Simulation summary

formula, space group, case, experiment, theory, remark, result
CsRbHOCl, P1, -0.75% biaxial strain parallel to (001), -, HISS, -, computed smallest direct gap 5.648 eV; energy difference ΔE with respect to the unstrained lattice 0.366 meV atom⁻¹; mean biaxial stress (tension positive) -0.272 GPa
Ca3SiO5, P-43m, -, -, rigid-ion Morse (force field), without LO-TO splitting, ω_max(Γ) 949 cm^-1
magnesium lutetium aluminum oxide (MgLuAlO₄), Imma, -, -, DFT (PBEsol), -, total (electronic + ionic) dielectric constant 12.6
davemaoite (monocalcium silicate), Pm3̄m, "+4.5% (110) biaxial strain, out-of-plane dimension fixed", "unstrained CaSiO3 (wollastonite, P-1): static permittivity = 6.17 (293 K)", DFT (PBEsol), doubtful: two programs disagree under PBEsol, total (electronic + ionic) dielectric constant 56.4
AgAl₃As₂Te₂, P4̄m2, +1.6% biaxial strain parallel to (100), -, r2SCAN meta-GGA, without LO-TO splitting, ω_max(Γ) 372 cm^-1
InGeGaTe3, C2, -, -, r2SCAN meta-GGA, -, computed bandgap energy 0.00 eV
Sn₅GeSi₃C, Cm, under 0.5 GPa pressure, -, r2SCAN meta-GGA, -, atomic volume 24.7 Å^3/atom
cesium potassium indium chloride (CsK₂InCl₆), R3, +1% biaxial strain parallel to (0001), -, DFT (PBEsol), -, energy difference ΔE with respect to the unstrained lattice 0.504 meV atom⁻¹; mean biaxial stress (tension positive) 0.239 GPa
Al4BNPAs3, Cm, -, -, LC-ωPBE, -, computed smallest direct gap 4.977 eV
TaVWRu intermetallic, P4mm, -4.5% [110] uniaxial strain, -, MS0, -, atomic volume 14.7 Å^3/atom
MoAu, Pmmn, -, -, vdW-DF-cx, -, atomic volume 16.3 Å^3/atom
HgMoO₄ (mercuric molybdate), C2/c, -2.4% biaxial strain parallel to (100), -, r2SCAN meta-GGA, -, total (electronic + ionic) dielectric constant 12.3
ordered Ge₀.₅Si₀.₅O₂, Cmmm, -3% biaxial strain parallel to (001), -, HSE06 hybrid DFT, -, computed smallest direct gap 5.771 eV
Cs4Cu2AuAg, Pmm2, -, -, AM05, doubtful: it relaxed to a cell whose proportions differ from the given one's by over 8%, atomic volume 38.5 Å^3/atom
Ca5TeSe4, Immm, at 1 GPa, -, r2SCAN meta-GGA, -, total (electronic + ionic) dielectric constant 11.2
Nb₂Ru₃Sn₂ intermetallic, R3m, -, -, B3LYP+SOC, -, computed smallest direct gap 1.669 eV
Pt₂Cu₃ intermetallic, C2/m, -, -, AM05, -, heat of formation -0.09 eV atom⁻¹
ordered ZnSe₀.₂₅Te₀.₇₅, Amm2, -, -, M06-HF, -, computed bandgap energy 6.88 eV
Gd₂AsN, P4/mmm, -, -, PET-OMat-S (machine-learned potential), -, second-order elastic constant C44 42.78 GPa; VRH Poisson's ratio 0.230; longitudinal acoustic velocity (polycrystalline average) 4.581 km/s; aggregate shear-wave velocity VS 2.713 km/s; Debye temperature from elastic constants 324.4 K
ordered ZnGe₀.₅Si₀.₅N₂, I4̄, -, -, DFT (PBEsol), -, second-order elastic constant C33 278.1 GPa; second-order elastic constant C44 154.8 GPa; VRH Poisson's ratio 0.267; longitudinal acoustic velocity (polycrystalline average) 7.826 km/s; aggregate shear-wave velocity VS 4.411 km/s; Debye temperature from elastic constants 662.3 K
Ba2PdPtH8, C2/m, -, -, BLYP, -, computed smallest direct gap 2.368 eV
Pb₃ZnSe₃Te, R3m, -, -, HSEsol, doubtful: this method may have relaxed the cell to another structure than the given one, computed bandgap energy 0.51 eV
Pb3WO6, C2/m, -, -, MACE-MPA-0 (machine-learned potential), -, Debye temperature from elastic constants 226.8 K
SrZn2Al2, P4/mmm, -, -, r2SCAN meta-GGA, without LO-TO splitting, ω_max(Γ) 282 cm^-1